Computed values

With hybrid DFT (HSE06), we obtain for Mo on W's site beside O on Se's site in free-standing monolayer 2H-WSe2 (remark: a lower bound, as the guest's own compounds aren't counted; not checked against measurements) an E_form (neutral, W-rich, Mo ref. bcc Mo, O ref. O2 gas) of -2.65 eV and an E_form (neutral, Se-rich, Mo ref. bcc Mo, O ref. O2 gas) of -3.62 eV.
Calculations on Te_ad on free-standing ML 2H-MoS2 with rev-vdW-DF2 (remark: not checked against measurements) yield an E_f(q = 0), referenced to bulk Te of 1.42 eV.
Calculations on N on S's site beside N on S's site in the same plane in free-standing monolayer 2H-WS2 with r²SCAN+rVV10 (remark: not checked against measurements) yield a zero-charge formation energy from gaseous N2 and α-S of 3.10 eV.
Calculations on N_Se + V_Se (same atomic plane) in a free-standing 2H-MoSe2 ML with rev-vdW-DF2 (remark: not checked against measurements) yield a neutral defect formation energy referenced to N2 gas and solid Se of 3.91 eV.
With rev-vdW-DF2, we obtain for V in place of Mo in free-standing 2H-MoTe2 (monolayer) (remark: a lower bound, as the guest's own compounds aren't counted; not checked against measurements) an energy of formation when neutral, molybdenum-rich, taking vanadium from its bcc crystal of 0.12 eV and an energy of formation when neutral, tellurium-rich, taking vanadium from its bcc crystal of -0.41 eV.